Calculated properties

According to optB86b-vdW on r2SCAN geometries, Cu migration by the vacancy mechanism in MoSi2 in I4/mmm (on Mo's site, paired with a vacancy of Mo) (remark: not checked against measurements; may not be converged with the cell's size) has a binding energy of the solute–vacancy pair (positive values mean binding) of 0.26 eV.
According to HSE06 (partly with r2SCAN force constants) + T-matrix and Boltzmann transport, B on Mg's site in MgO in Fm-3m (charge -1, B relaxed off the site, no free-carrier scattering, 1e20 defects/cm³) (remark: the same calculation in r2SCAN missed its lab check on dopants that give free carriers) has a κL (300 K, defect mass perturbation only) of 52.4 W m⁻¹ K⁻¹.